orthorhombic VMo (space group Cmmm) by r2SCAN → modulus of elasticity in shear 75 GPa, Young's modulus of elasticity 203 GPa
rhombohedral NiMnAl2O6 (space group R3) by r2SCAN+U → modulus of elasticity in shear 135 GPa, Young's modulus of elasticity 339 GPa
PrBeAl2 (space group Cmcm) by r2SCAN → modulus of elasticity in shear 22.7 GPa, Young's modulus of elasticity 61.9 GPa
BaNiP2 (space group Cmcm) by r2SCAN → modulus of elasticity in shear 22 GPa, Young's modulus of elasticity 56 GPa
orthorhombic V3BC (space group Cmcm) by r2SCAN → modulus of elasticity in shear 133 GPa, Young's modulus of elasticity 340 GPa
rhombohedral TlPrTe2 (space group R-3m) by r2SCAN+rVV10 → modulus of elasticity in shear 20 GPa, Young's modulus of elasticity 50 GPa
hexagonal Y3Au2HgIn3 (space group P-62m) by r2SCAN → modulus of elasticity in shear 42 GPa, Young's modulus of elasticity 109 GPa
hexagonal AuSbTe (space group P6_3mc), NM calculation by r2SCAN+rVV10 → modulus of elasticity in shear 24 GPa, Young's modulus of elasticity 64 GPa